According to r²SCAN, O-decorated Σ11 (332)[1-10] STGB of FCC Cu (0.83 solutes per nm² of boundary) (remark: this method missed its lab check) has a segregation energy from its most stable site in bulk Cu (negative if bound) (most stable site) of -1.00 eV.